compound & space group & method & remark & result \\
\hline
Th6Mn23-type Y6Fe23 & Fm-3m & r2SCAN meta-GGA & metallic, and in good metals electrons carry most of the heat & bulk over shear modulus 1.78; longitudinal sound speed 5.48 km/s; transverse sound speed 3.11 km/s; mean sound speed 3.45 km/s; Debye temperature 414 K; minimum lattice thermal conductivity 1.1 W/(m K) \\
Rb2NaNpCl6 & P21/c & r2SCAN+U & - & site moments (Np) 3.70 μB \\